Simulation summary

At the DFT (PBEsol) level, Sn2CGe [Pmn2_1] shows a density ρ of 6.259 g/cm³, an average nearest-neighbour interatomic distance of 2.298 Å, a length of lattice vector a of 3.881 Å, a unit cell dimension b of 7.996 Å, a cell length c of 5.506 Å and an average first-shell bond length around the Sn site of 2.242 Å.